Computed values

LaIr2Sn2 (space group P21/m), 119Sn Mössbauer spectrum by r2SCAN -> site-averaged isomer shift δIS (CaSnO3 or SnO2 reference) 1.59 mm/s
Ba2CaF8 (space group Cm) by r2SCAN -> CBM effective mass 9.50 m₀
FeSe4V2 (space group Cm) by r2SCAN -> θCW -771 K
Nb4RuTa3 (space group P4/mmm) by r2SCAN -> modulus of elasticity in shear 61.9 GPa, elastic modulus (E) 169 GPa, negative ratio of transverse to axial strain 0.36, ρ_calc 12.1 g/cc, bulk modulus B 205 GPa, universal anisotropy index A^U 0.03